DFT results

| Compound | System | Theory | Remark | Rise of the Br (at 14.98 fs) [Å] | Rise of the Br (at 30.81 fs) [Å] | Rise of the Br (at 45.37 fs) [Å] | Rise of the Br (at 63.37 fs) [Å] | Rise of the Br (at 84.37 fs) [Å] | Rise of the Br (at 105.37 fs) [Å] |
|---|---|---|---|---|---|---|---|---|---|
| initially bare monoclinic HfO2(-111), then modified (O replaced by 2 Br: 0.8 per nm²) | recoil ejection of Br from the surface, 5.881 eV Br recoil perpendicular to and away from the surface, site 0.20 Å below the outermost atom, 2 Br–Hf surface bonds, cell area 1.31 nm², 0 K, one run | r²SCAN molecular dynamics | the fragment may still share charge with the slab where its flight was stopped | 0.55 | 1.09 | 1.53 | 2.03 | 2.54 | 3.01 |